First-principles data

With PBEsol ΔSCF on r2SCAN+rVV10 geometries, we obtain for a surface Ru atom (bonded to 6 Al and 4 Ru, and to F of the adsorbate; level with the adsorbate-free surface's top heavy atom) beside adsorbed atomic F on clean RuAl(110) surface (adsorbed at a surface density of 1.00 × 10¹⁴ per cm²) (remark: its lab check passed, but had no case like this) a Ru 3d5/2 BE shift from the substrate signal of -0.12 eV.